First-principles data

| crystal | symmetry | system | theory | remark | formation energy E_f [eV] | measured |
|---|---|---|---|---|---|---|
| GaAlNAs | P3m1 | neutral As vacancy (next to 3 Al and 1 Ga), 32-atom cell, from the pure elements | r2SCAN | - | 1.90 | - |
| InGa2AlP4 | Amm2 | neutral P-on-In antisite, 32-atom cell, from the pure elements | PBEsol+D3(BJ) | doubtful: it includes the strain energy of another functional's geometry | 2.17 | - |
| PtSSe | P21/m | neutral missing S atom, 24-atom cell, μi = μi(pure element) | PET-OMAD-S (machine-learned potential) | doubtful: it includes the strain energy of another functional's geometry | 1.78 | - |
| AlSb | - | neutral missing Al atom, 54-site supercell, μ_Sb at the Sb-rich limit | PBE+D4 | doubtful: it includes the strain energy of another functional's geometry | 2.21 | - |
| WMoSeTe3 | P3m1 | neutral missing Mo atom, 24-atom cell, μi = μi(pure element) | rev-vdW-DF2 | - | 3.62 | - |
| In5GaAs6 | Amm2 | neutral missing In atom (next to 6 As), 24-atom cell, μi = μi(pure element) | revPBE | doubtful: it includes the strain energy of another functional's geometry | 0.28 | - |
| YNi2B2C | I4/mmm | neutral missing Ni atom, 30-atom cell, μi = μi(pure element) | PBEsol | - | 2.38 | - |
| trigonal Te | P3121 | neutral Te vacancy, 27-atom cell, from the pure elements | SevenNet-l3i5+D3(BJ) (machine-learned potential) | - | 0.53 | Te (P3121): vacancy formation energy 0.8 eV (single crystal, approximate, from quenched-in acceptor concentration attributed to vacancies, quenching) |
| GaAs | I-4m2 | neutral missing As atom, -3% biaxial (001) strain, 32-atom supercell, As-rich conditions | PBEsol | doubtful | 2.36 | - |
| AgCuAu3Sn3 | Pm | neutral missing Au atom (site 2 of 3), 32-atom cell, μi = μi(pure element) | PBEsol | doubtful: it includes the strain energy of another functional's geometry | 0.80 | - |
| W2SSeTe2 | P3m1 | neutral Te-on-W antisite (next to 3 S and 3 Te), 24-atom cell, μi = μi(pure element) | PET-MAD-S 1.6 (machine-learned potential) | doubtful: it includes the strain energy of another functional's geometry | 4.27 | - |
| Li2TaSbO6 | R3 | neutral missing Li atom (site 1 of 2), 40-atom cell, μi = μi(pure element) | LDA | - | 5.53 | - |